First-principles data

otherwise hydrogen-covered germanium (001)-(2×1) surface, reaction GeH3C4H9(g) → GeH2C4H9* + H* (dissociative adsorption) at the two atoms of one dimer (bare Ge and bare Ge), cell cross-section 2.56 nm² parallel to the surface | rev-vdW-DF2//r2SCAN+rVV10 (remark: not checked against measurements) | pre-reaction adsorption energy, negative when bound -0.55 eV | reaction energy relative to the separated reactants -1.62 eV
H-covered InN(0001), reaction NH3(g) + H* → NH2* + H2(g) (exchange with a surface group; the molecule's H atom bonds to the surface group's H atom, and the rest of the molecule stays on the surface) at a surface In atom, H on three top atoms in four, 1.30 nm² cell | rev-vdW-DF2//r2SCAN+rVV10 (remark: not checked against measurements) | pre-reaction adsorption energy, negative when bound -1.43 eV | reaction energy with both reactants and products at infinite separation -0.46 eV | reaction energy from separated reactants to adsorbed products, before desorption -0.50 eV | E_des (product) 0.04 eV
hydroxylated (101) surface of α-cristobalite SiO2, 4.9 OH nm⁻², all single silanols, reaction O-CrO2Cl* + H2O → O-CrO2(OH)* + HCl (co-reactant's ligand exchange; following O-H* + CrO2Cl2 → O-CrO2Cl* + HCl; the grafted Cr is bonded to one O of the surface), cell cross-section 1.63 nm² parallel to the surface | ωB97M-V//r2SCAN+rVV10 (remark: not checked against measurements) | pre-reaction adsorption energy, negative when bound -0.61 eV | reaction energy with both reactants and products at infinite separation 0.18 eV | energy change from the separated reactants to the separated products, at the energetically preferred site found 0.07 eV | reaction energy from separated reactants to adsorbed products, before desorption -0.15 eV | E_des (product) 0.33 eV
pristine β-Ga2O3(010), etch step CHF3(g) → CF2 (near the surface, with no covalent bond to it) + F (on 2 Ga) + H (on 1 O) (CHF3 breaking its C-F bond), computational cell spanning 1.37 nm² in the surface plane | RPBE//r2SCAN+rVV10 (remark: not checked against measurements; the surface is metastable, as it has a lower form) | initial-state adsorption energy E_ad (negative for binding) 0.00 eV | reaction energy from separated reactants to product 0.46 eV
clean AlN(000-1)-(2×2) with Al adatoms, reaction C3H8(g) → CH(CH3)2* + H* (dissociative adsorption; CH(CH3)2 goes to the Al adatom and H to the N rest atom) at an adatom and the nearest rest atom (bare Al and bare N), cell cross-section 1.00 nm² parallel to the surface | RPBE//r2SCAN+rVV10 (remark: not checked against measurements) | pre-reaction adsorption energy, negative when bound -0.01 eV | reaction energy relative to the separated reactants -1.74 eV
five-coordinate site of α-AlF3(01-12), ligand transfer F* + SiCl4 → Cl* + SiFCl3, which hands Cl to a top Al atom (originally bonded to 5 F; already with 1 Cl in place of as many F), simulation cell with a 1.92 nm² cross-section parallel to the surface | HSE06-D3(BJ)//r2SCAN+rVV10 (remark: not checked against measurements) | binding energy of the reactant on the surface before reaction (negative if bound) -0.65 eV
amorphous Ta2O5 with 4.7 OH per nm², reaction O-Zr(NEtMe)3* + H2O → O-Zr(NEtMe)2(OH)* + HNEtMe (co-reactant's ligand exchange; following O-H* + Zr(NEtMe)4 → O-Zr(NEtMe)3* + HNEtMe; the grafted Zr is bonded to one O and one OH of the surface), 1.27 nm² cell | RPBE//r2SCAN+rVV10 (remark: not checked against measurements; one patch of a glass that a learned potential made) | pre-reaction adsorption energy, negative when bound -0.43 eV | energy change from the separated reactants to the separated products, at the energetically preferred site found -1.14 eV
F-terminated m-HfO2(-111) (18.3 F nm⁻²), etch step HBr(g) → Br (on 1 Hf) + H (on 1 O), with the surface's Hf-F and Hf-F formed, and O-Hf and Hf-F parted (HBr splitting its H-Br bond, starting over Hf and O), simulation cell with a 1.31 nm² cross-section parallel to the surface | ωB97M-V//r2SCAN+rVV10 (remark: not checked against measurements; the surface is metastable, as it has a lower form) | binding energy of the reactant on the surface before reaction (negative if bound) -0.37 eV | reaction energy from the separated reactants to the product 0.62 eV
clean surface of amorphous Al2O3, ligand transfer O* + MoF6 → O-MoF5* + F*, which hands F to a top Al atom (originally bonded to 3 O), simulation cell with a 1.11 nm² cross-section parallel to the surface | RPBE//r2SCAN+rVV10 (remark: not checked against measurements; a ligand has nearly transferred in the adsorbed state; one patch of a glass that a learned potential made) | binding energy of the reactant on the surface before reaction (negative if bound) -1.25 eV
MgCl2(10-14), ligand transfer Cl* + Si(CH3)3(NMe2) → NMe2* + SiCl(CH3)3, which hands NMe2 to a top Mg atom (originally bonded to 5 Cl), 1.56 nm² cell | r2SCAN+rVV10 (remark: not checked against measurements) | binding energy of the reactant on the surface before reaction (negative if bound) -1.05 eV | energy of the separated products relative to the separated reactants 0.43 eV | reaction energy from the separated reactants to the adsorbed products, before desorption 1.11 eV
clean AlAs(001) in its c(4×4)-β reconstruction, reaction Al(CH3)3(g) → Al(CH3)2* + CH3* (dissociative adsorption) at the two atoms of one dimer (bare As and bare As), site on the central dimer of its block, 1.28 nm² cell | r2SCAN+rVV10 (remark: not checked against measurements) | reactant E_ad (negative for exothermic adsorption) -0.65 eV | reaction energy relative to the separated reactants -1.18 eV
clean (10-10)-oriented GaN surface, reaction N2H4(g) → NH2* + NH2* (dissociative adsorption; NH2 goes to the Ga atom and NH2 to the N atom) at two top atoms that face each other across a trough (bare Ga and bare N), cell cross-section 1.32 nm² parallel to the surface | rev-vdW-DF2//r2SCAN+rVV10 (remark: not checked against measurements) | pre-reaction adsorption energy, negative when bound -2.01 eV | reaction energy relative to the separated reactants -1.56 eV